According to rev-vdW-DF2, a single antimony atom substituted into the copper lattice 1.8 Å beneath the (100) face (remark: this method missed its lab check on pure metals; metastable, as a structure with a displaced host atom lies lower) has a substitution energy (Sb taken from gaseous SbH3 minus 3/2 H2, Cu returned to solid Cu) of -0.64 eV and a segregation energy (from the like site 5.4 Å deep, negative if this site is favored) of 0.22 eV.
According to PBEsol on r2SCAN geometries, Y substituting for W in amorphous W₂N (averaged over sites) (remark: not checked against measurements; a learned potential made the glass) has a substitution energy (against bulk Y and bulk W) of 0.68 eV.
According to rev-vdW-DF2, fluorine replacing one titanium atom 4.2 Å below the silicon-terminated (021) face of C49-TiSi₂ (axes a < c < b, F relaxes off the site) (remark: this method missed its lab check on pure metals; the real surface would probably be partly covered by its own adatoms) has a substitution energy (F taken from gaseous HF minus ½ H2, Ti returned to solid Ti) of 4.50 eV and a segregation energy (from the like site 4.5 Å deep, negative if this site is favored) of 0.50 eV.
At the rev-vdW-DF2 level, substitutional Ge at a top-layer Si site of the Si-terminated CoSi₂(111) surface (remark: this method missed its lab check on pure metals; the thin clean slab is slightly more stable with its upper planes slid) shows a substitution energy (Ge taken from solid Ge, Si returned to solid Si) of -0.02 eV and a segregation energy (from the like site 6.1 Å deep, negative if this site is favored) of -0.71 eV.
At the rev-vdW-DF2 level, Rh substituting for one Sc atom at a depth of 0.2 Å in Al/Sc-terminated Al₃Sc(111) (remark: this method missed its lab check on pure metals) shows a substitution energy (Rh taken from solid Rh, Sc returned to solid Sc) of 0.19 eV and a segregation energy (from the like site 4.9 Å deep, negative if this site is favored) of -0.84 eV.
According to r2SCAN+rVV10 on rescaled rev-vdW-DF2 geometries, As substituting for one Co atom at a depth of 4.1 Å in Al/Co-terminated CoAl(110) (remark: the same calculation in rev-vdW-DF2 missed its lab check on pure metals; the slab may have a lower magnetic state) has a substitution energy (As taken from gaseous AsH3 minus 3/2 H2, Co returned to ferromagnetic solid Co) of 2.66 eV.
According to BEEF-vdW on rescaled rev-vdW-DF2 geometries, a single chlorine atom substituted into the tungsten lattice 2.2 Å beneath the (110) face (remark: the same calculation in rev-vdW-DF2 missed its lab check on pure metals) has a substitution energy (Cl taken from gaseous HCl minus ½ H2, W returned to solid W) of 5.01 eV and a segregation energy (from the like site 4.4 Å deep, negative if this site is favored) of -0.25 eV.
According to rev-vdW-DF2, C-doped Mo(100) (one substitutional C in the topmost layer) (carbon relaxes away from the ideal site) (remark: this method missed its lab check on pure metals; metastable, as the impurity lies lower away from the site) has a substitution energy (C taken from gaseous CH4 minus 2 H2, Mo returned to solid Mo) of 0.86 eV and a segregation energy (from the like site 4.6 Å deep, negative if this site is favored) of -2.75 eV.